First-principles data

crystal, symmetry, system, functional, remark, result, lab value
(10-11)-oriented rhombohedral Ir4Cd surface, R-3m, t_film = 9.5 Å, DFT (r2SCAN), -, work function 4.84 eV, -
trigonal ZrReSi, P31m, -, DFT (r2SCAN), -, lattice constant a 6.976 Å; lattice constant c 3.419 Å, -
trigonal ordered Sc0.25Ga0.5Al0.25N, P3m1, -, DFT (r2SCAN), -, volume 11.9 Å³ per atom, -
(110)-oriented orthorhombic TiTaGe2Si2 surface, F222, t_film = 4.2 Å, DFT (r2SCAN), -, work function 3.80 eV, -
(11-20)-oriented rhombohedral sodium niobium oxide surface, R3c, t_film = 5.4 Å, DFT (PBE), -, electron affinity 2.17 eV, -
trigonal NbWSSe3, P3m1, "neutral vacant selenium site (VSe) (site 2 of 3), calculated in a cell of 24 atoms", rev-vdW-DF2, -, density of states within about 0.4 eV of the Fermi level 0.474 states/eV per atom, -
cubic CsPbBr3, Pm-3m, -, DFT (r2SCAN), -, calculated band gap 2.03 eV, -
(11-20)-oriented trigonal ordered In0.5Al0.5N surface, P3m1, t_film = 9.9 Å, PBE0@PBE, -, calculated smallest direct gap 2.752 eV, "In0.5Al0.5N (alloy, wurtzite, P63mc): optical gap 2.56 eV (film, sputtered on sapphire, degenerate n-type 10^20-10^21 cm-3, Burstein-Moss shifted)"
1T-SnSSe, -, "sheet, 2-layer slab", PBE+D3(BJ), -, electron effective mass 0.34 electron masses, -
(100)-oriented orthorhombic PdNiGe2 surface, Pmn2_1, t_film = 3.5 Å, DFT (PBEsol), -, density of states within about 0.2 eV of the Fermi level 0.601 states/eV per atom, -
(11-20)-oriented ω-titanium surface, -, t_film = 9.1 Å, DFT (LDA), -, density of states within about 0.2 eV of the Fermi level 1.609 states/eV per atom, -
(11-20)-oriented rhombohedral Ti3HfCN3 surface, R3m, t_film = 7.7 Å, DFT (r2SCAN), -, work function 3.12 eV, -
L12 PdAu3, -, "neutral palladium antisite on the gold site (PdAu), 32-atom cell, Au-rich growth conditions", DFT (PBE), doubtful: it includes the strain energy of another functional's geometry, formation energy 0.09 eV, -
monoclinic Li2AgBr3, C2/m, -, MACE-MPA-0 (machine-learned potential), -, volume 22.7 Å³ per atom, -
trigonal InGa2Al3N6, P3m1, "neutral vacant gallium site (VGa) (site 1 of 2), calculated in a cell of 48 atoms", DFT (PBE), "doubtful: the moment doesn't fit the electron count, so bands are partly filled on this k-mesh", net spin moment of the cell 2.772 μB; largest spin moment on one atom 0.462 μB, -
(10-10)-oriented hexagonal zirconium mononitride surface, P6_3/mmc, t_film = 8.2 Å, MACE-MPA-0 (machine-learned potential), -, surface energy 2.05 J/m², -
(11-20)-oriented trigonal Si5C surface, P3m1, t_film = 7.2 Å, DFT (r2SCAN), doubtful: it includes the strain energy of another functional's geometry, surface energy 1.11 J/m², -
hexagonal Sb2Ge3O9, P6_3/m, "sheet, 2-layer slab", PBEsol+D3(BJ), -, calculated smallest direct gap 3.748 eV, -
cubic Li2RhGa, F-43m, "palladium at the rhodium position (PdRh), 1/8 substitution", DFT (r2SCAN), -, lattice constant a 5.951 Å; mean distance from the doped site to its 8 nearest neighbours 2.610 Å; change in volume per atom 0.704 %, -
Sc2GaN3, P-3m1, -, DFT (PBEsol), doubtful: it includes the strain energy of another functional's geometry, formation energy -1.42 eV per atom, -
VMoO2, P-3m1, "(10-10) surface, 7.1 Å film", DFT (PBE), "doubtful: the cells may differ in a second way, such as a distortion that only some of them made, so their differences needn't come from the stated change", surface energy 0.29 J/m², -
trigonal WMoPt3Al7, P312, -, DFT (r2SCAN), -, formation energy -0.44 eV per atom, -
(11-20)-oriented hexagonal Ni4InSb surface, P-6m2, t_film = 4.3 Å, DFT (PBE), -, mean distance to the nearest neighbour 2.530 Å; distance between the film's outermost nuclei 3.021 Å; shortest distance between two atoms 2.505 Å, -
Li2Pt3SN8, R-3m, -, RPBE, -, density of states within about 0.4 eV of the Fermi level 0.585 states/eV per atom, -
thortveitite-type cupric pyrophosphate, -, -, DFT (PBE), -, shortest distance between two atoms 1.525 Å, -
monoclinic Sr3CdFe2O6, C2/m, -, DFT (r2SCAN), -, density of states within about 0.4 eV of the Fermi level 0.158 states/eV per atom; spin polarisation near the Fermi level -17.54 %; largest spin moment on one atom 3.466 μB, -
orthorhombic ordered W0.25Mo0.75S2, Imm2, "antimony at the molybdenum position (SbMo) (site 2 of 2), 1/6 substitution", PBE+D3(BJ), -, substitution energy 5.46 eV, -
(110)-oriented monoclinic MnSb4 surface, C2/m, t_film = 3.9 Å, DFT (PBE), -, density of states within about 0.2 eV of the Fermi level 0.568 states/eV per atom; spin polarisation near the Fermi level -19.73 %; largest spin moment on one atom 3.702 μB, -
trigonal HfSeTe, P3m1, -, r2SCAN+D3(BJ), -, lattice constant a 3.856 Å; lattice constant c 6.502 Å; density 7.635 g/cm³; mean distance to the nearest neighbour 2.734 Å; mean spacing of the layers 6.503 Å, -
ThGe₂, "Cmmm, no. 65", "barium-for-thorium substitution, 25% Ba substitution", DFT (PBEsol), -, density of states within about 0.4 eV of the Fermi level 0.506 states/eV per atom, -
2H-zinc(II) selenide, -, "chlorine at the selenium position (ClSe), 1/18 substitution", DFT (PBEsol), doubtful, net spin moment of the cell 0.148 μB; largest spin moment on one atom 0.006 μB, -
PdPt3S3Te, Pm, -, DFT (PBEsol), -, shear modulus (Hill average) 22.41 GPa; Young's modulus (Hill average) 63.31 GPa, -